First-principles data

crystal & space group & system & functional & result \\
\hline
GeSi15 & P1 & - & HSE06 with spin-orbit coupling where it matters, at 300 K & valence-band DOS effective mass m$_{d}$* from HSE06 0.76 m_0 \\
YTa$_{3}$N$_{6}$ & P2$_{1}$/m & - & r²SCAN+rVV10 & E$_{f}$ -1.45 eV atom⁻¹ \\
TlO(OH) & Pmn2$_{1}$ & (010) facet & r2SCAN & ionization energy 6.02 eV \\
chalcopyrite AgAlTe$_{2}$ & - & - & r²SCAN+rVV10 & magnetic moment per atom 0.00 μ_B/atom \\
Fe3Ni6Ga & Cmmm & - & r2SCAN & E$_{f}$ -0.15 eV atom⁻¹ \\
MnAl$_{2}$ & I4/mmm & - & r2SCAN & average energy of a set of vacancies 0.91 eV \\
Li$_{2}$Mo$_{3}$S$_{4}$ & P1 & - & HSE06 & calculated band gap 2.16 eV \\
Mg3Nb6O11 & P-3m1 & - & HSE06 & calculated smallest direct gap 1.71 eV; crystal density 5.72 g/cm3; formation energy ΔE$_{cp}$ relative to the most competing phases -24 meV per atom \\
NaNi2O4 & P2/m & - & r2SCAN & E$_{f}$ -1.25 eV atom⁻¹ \\
CaLu$_{2}$O$_{4}$ & Pnma & interstitial Li atom & r2SCAN & effective volume of one added lithium atom 1.3 Å3; change in total magnetization of the cell upon insertion of one Li atom 0.00 μ_B \\
Fe$_{3}$Co(221) surface & P4/mmm & - & r2SCAN & E$_{surf}$ 2.80 J m⁻² \\
Ca$_{4}$HfN$_{4}$ & P-1 & - & r²SCAN+rVV10 & crystal density 4.38 g/cm3; formation energy ΔE$_{cp}$ relative to the most competing phases -5 meV per atom; atomization energy per atom 5.26 eV atom⁻¹ \\
NaLaSb & P63/mmc & - & HSE06 & calculated band gap 0.00 eV \\
Cu$_{7}$Ag(110) surface & Pmmm & - & r2SCAN & E$_{surf}$ 1.40 J m⁻² \\
AlI3Cl6 & C2/c & (100) surface & r²SCAN+rVV10 & ionization energy 6.86 eV \\
La$_{3}$NiGa & C2/m & - & r2SCAN & magnetic moment per atom 0.00 μ_B/atom \\